DFT results

| compound | symmetry | method | result |
|---|---|---|---|
| Al₃Sc₂Zn₃ | #38 | r2SCAN | compression modulus 88 GPa |
| La₂O₄Sr | #63 | r2SCAN | distance between the nearest lanthanum and oxygen atoms 2.35 Å; distance between the nearest strontium and oxygen atoms 2.46 Å |
| LiMgCrF6 | P-31c | r2SCAN+U shifted to the HSE06 gap | direct optical absorption onset E_onset at 1 μm⁻¹ 6.08 eV; theoretical optical absorption onset relative to Eg 0.11 eV; direct optical absorption onset E_onset at 10 μm⁻¹ 8.28 eV; absorption coefficient at 589 nm from direct transitions 0.00 per μm; η_max of an ideal 0.5 μm thick solar cell (direct transitions only) 0.0 % |
| B₄CaO₁₂Ti₃ | #5 | HSE06 | theoretical Eg 1.6 eV |
| WRu7 | P-6m2 | r2SCAN | G-modulus 198 GPa; Young's modulus E 496 GPa; negative ratio of transverse to axial strain 0.25; theoretical density 13.4 g/cm3; bulk modulus 336 GPa; universal elastic anisotropy index 0.02 |
| C₂₀H₈NiS₁₂ | #2 | r2SCAN+rVV10 | interband part of Im ε(ω) at a photon energy of 3 eV 2.8; interband part of Im ε(ω) at a photon energy of 5 eV 3.6 |
| C₇H₁₀N₂O₂ | #2 | r2SCAN+rVV10 | carbon 2p occupation number per atom 2.7; centroid of the occupied C 2p PDOS (E_VBM = 0) -5.35 eV; hydrogen 1s occupation number per atom 0.6; centroid of the occupied H 1s PDOS (E_VBM = 0) -5.33 eV; oxygen 2p occupation number per atom 4.4; centroid of the occupied O 2p PDOS (E_VBM = 0) -3.93 eV |
| AsSn₄Te₇ | #164 | r2SCAN+rVV10 | distance between the nearest arsenic and tellurium atoms 2.93 Å; distance between the nearest tin and tellurium atoms 2.94 Å |
| AgCu₃ | #65 | r2SCAN | density of states at the Fermi energy 0.28 per eV per atom |
| Cs₄Ge₂O₇Pd | #2 | r2SCAN | VB1–VB2 splitting 0.05 eV |
| LaAsO | P21/m | r2SCAN | density of states at the Fermi energy 0.14 per eV per atom |
| K₂S₆Sc₂Te | #12 | r2SCAN+rVV10 | stiffness matrix element C11 98.4 GPa; stiffness matrix element C12 25.7 GPa; stiffness matrix element C13 19.3 GPa; stiffness matrix element C22 102 GPa; stiffness matrix element C23 20.0 GPa; stiffness matrix element C33 60.6 GPa |
| BaCuNiSi | #164 | r2SCAN | interband part of Im ε(ω) at a photon energy of 3 eV 7.1; interband part of Im ε(ω) at a photon energy of 5 eV 5.2 |
| CuO₃Y | #62 | r2SCAN | average QTAIM charge of Y 2.26 e; average QTAIM charge of Cu 1.29 e; average QTAIM charge of O -1.18 e |
| Pt2CrAl | I4/mmm | r2SCAN | distance between the nearest platinum and aluminum atoms 2.69 Å; distance between the nearest platinum and chromium atoms 2.69 Å |
| Rh₂SnY₃ | #123 | r2SCAN | V/N 22 A^3/atom |
| LaYIn2 | P4/mmm | r2SCAN | density of states at the Fermi energy 0.51 per eV per atom |
| Y10Ga3Bi3 | P-62m | r2SCAN | Drude plasma energy ħΩ_p 1.47 eV; root-mean-square Fermi velocity 2.25 ×10⁵ m/s; product of electrical resistivity ρ and carrier mean free path λ 55.4 ×10⁻¹⁶ Ω m²; lowest Drude plasma frequency 1.24 eV; maximum Drude plasma frequency 1.58 eV; figure of merit ρλ along the optimal transport axis 52.4 ×10⁻¹⁶ Ω m² |
| Rb2MgHg2Se4 | C2/m | r2SCAN+rVV10 | rubidium 4p occupation number per atom 6.0; centroid of the occupied Rb 4p PDOS (E_VBM = 0) -10.86 eV; mercury 5d occupation number per atom 10; centroid of the occupied Hg 5d PDOS (E_VBM = 0) -6.59 eV; selenium 4p occupation number per atom 5.1; centroid of the occupied Se 4p PDOS (E_VBM = 0) -1.85 eV |
| Cr₂ScTe₄ | #12 | r2SCAN+rVV10 | average QTAIM charge of Sc 1.62 e; average QTAIM charge of Cr 0.97 e; average QTAIM charge of Te -0.89 e |
| F₅MoOTl₂ | #107 | r2SCAN+U+rVV10 | in-plane electron effective mass m*ab 3.6 m₀; electron effective mass me* along the c direction 5.2 m₀ |
| Ga₂SSeTe | #9 | r2SCAN+rVV10 | CBM effective mass 0.34 m₀ |
| Mg₃₁O₃₂Zn | #221 | r2SCAN | first-order pressure coefficient of the electronic gap 53.4 meV/GPa; theoretical volume deformation potential of the band gap aV -8.95 eV; bulk modulus 168 GPa |
| Co₆TiZr₅ | #12 | r2SCAN | distance between the nearest titanium and cobalt atoms 2.51 Å; distance between the nearest zirconium and cobalt atoms 2.56 Å |
| SrBiO2I | Cmcm | r2SCAN shifted to the HSE06 gap + spin-orbit coupling | refractive index na at 589 nm 2.26; refractive index along the b axis at 589 nm 2.15; refractive index at 589 nm for light polarized along c 2.28 |
| Cu₄In₂MnSc | #123 | r2SCAN | indium 5s occupation number per atom 1.3; barycentre of the filled part of the In 5s band referenced to the Fermi energy -6.51 eV; indium 5p occupation number per atom 3.0; barycentre of the filled part of the In 5p band referenced to the Fermi energy -3.19 eV |
| AcIK₂O₆ | #225 | r2SCAN shifted to the HSE06 gap | direct optical absorption onset E_onset at 10 μm⁻¹ 5.96 eV; absorption coefficient at 589 nm from direct transitions 0.00 per μm; η_max of an ideal 0.5 μm thick solar cell (direct transitions only) 0.0 % |
| Ag₆NbS₈Ta | #115 | HSE06 | theoretical band-gap energy (incl. SOC) 2.57 eV |
| UOF4 | R3m | r2SCAN shifted to the HSE06 gap + spin-orbit coupling | direct optical absorption onset E_onset at 1 μm⁻¹ 4.40 eV; theoretical optical absorption onset relative to Eg 0.07 eV; direct optical absorption onset E_onset at 10 μm⁻¹ 5.49 eV; absorption coefficient at 589 nm from direct transitions 0.00 per μm; η_max of an ideal 0.5 μm thick solar cell (direct transitions only) 0.0 % |
| CoGeO₆Te | #163 | HSE06 | theoretical Eg 3.5 eV |
| AsHfPTi | #164 | r2SCAN | theoretical Eg 0.0 eV |
| AsKNa₂O₄ | #121 | r2SCAN | in-plane electron effective mass m*ab 0.47 m₀; electron effective mass me* along the c direction 0.46 m₀ |